First-principles data

crystal; symmetry; system; method; result
CsClF₆; R-3m; (11-20) surface, 5.7 Å film; PBEsol+D3; ionization energy 7.55 eV
BaCu3O4; Cmmm; Mg substituting for Cu (site 1 of 2), 1 in 12; PBEsol+DMFT; "largest long-lived d-shell local moment in the paramagnetic state 0.590 μ_B; max. d-shell μ_inst 0.914 μ_B"